Simulation summary

| Formula | Symmetry | System | Functional | Remark | Formation energy [eV per atom] | experiment |
|---|---|---|---|---|---|---|
| MgPd₂Zn | Fm3̄m, #225 | - | r2SCAN | - | -0.7 | - |
| Au2ScInS4 | P2221 | - | r2SCAN | doubtful: it includes the strain energy of another functional's geometry | -0.8 | - |
| C₁₄H₁₄NiO₁₆ | P1̄, #2 | - | vdW-DF | - | -0.8 | - |
| Al₅Mo | R3̄c, #167 | - | r2SCAN-L | doubtful: it includes the strain energy of another functional's geometry | -0.3 | - |
| NbCo2Cu3Al2 | P3m1 | - | SevenNet-0 (machine-learned potential) | - | -0.2 | - |
| CoNi₉Pt₂ | P4/mmm, #123 | - | MACE-MPA-0 (machine-learned potential) | - | 0.0 | - |
| BiTaTe₄ | C2/m, #12 | - | MACE-MPA-0 (machine-learned potential) | doubtful: it includes the strain energy of another functional's geometry | -0.2 | - |
| B₃Mg₂ | C2/m, #12 | - | HSE06 | doubtful: the cell's symmetry or starting geometry may have kept it from a lower structure | 0.7 | - |
| Ag₅Ga₄ | I4/mmm, #139 | - | PET-OMAD-S (machine-learned potential) | - | 0.0 | - |
| Al₂GeMgO₆ | P3̄m1, #164 | - | rev-vdW-DF2 | - | -2.6 | - |
| La6As2P3Te | C2/m | - | r2SCAN | - | -1.9 | - |
| C18H12P4 | P-1 | - | BEEF-vdW | doubtful: it includes the strain energy of another functional's geometry | 0.1 | - |
| ClF₃Na₂Pd | Amm2, #38 | - | SevenNet-0 (machine-learned potential) | - | -1.9 | - |
| MnSnNi6 | P4/mmm | - | rSCAN | doubtful: it includes the strain energy of another functional's geometry | -0.2 | - |
| Ca₃Nb₂O₈ | R3̄m, #166 | - | r2SCAN | - | -3.2 | - |
| NZr₃ | P6₃22, #182 | - | r2SCAN+rVV10 | - | -1.1 | - |
| TaNbAs2P2 | Pm | - | optB86b-vdW | doubtful: it includes the strain energy of another functional's geometry | -0.6 | - |
| CoGeNi₃Si | P6̄m2, #187 | - | HSE06 | doubtful: it includes the strain energy of another functional's geometry | -0.3 | - |
| YGaCl6 | R-3 | - | PBEsol | - | -1.7 | - |
| Cu₂Ga₂SeTe₃ | Amm2, #38 | - | PBEsol | doubtful: it relaxed to a cell whose proportions differ from the given one's by over 8% | -0.2 | - |
| BaSrZn6In | P-3m1 | P-3m1 order with 0% unlike pairs | r2SCAN | - | -0.2 | - |
| Cu3Co4Ru | Cm | - | PBEsol | - | 0.2 | - |
| GeTe | Pmma, #51 | - | r2SCAN+D3(BJ) | - | 0.0 | GeTe (R3m): formation enthalpy = -7.8 kcal/mol, or -0.169 eV/atom (298 K) |
| Cl₆SiZn | R3̄, #148 | - | PET-MAD-S 1.6 (machine-learned potential) | - | -1.1 | - |